formula, symmetry, functional, calculated Eg [eV]
cesium rubidium palladium sulfide CsRbPdS₂, Imm2, HSE06, 2.2